{"formula": "Co substituting for Ni at the Σ7 (321)[-111] symmetric tilt grain boundary in CsCl-type NiAl", "case": "1.09 solute atoms per nm²", "xc": "RPBE", "remark": "not checked against measurements", "segregation energy from the same sort of site in bulk NiAl (negative if bound) at the most stable site [eV]": -0.07}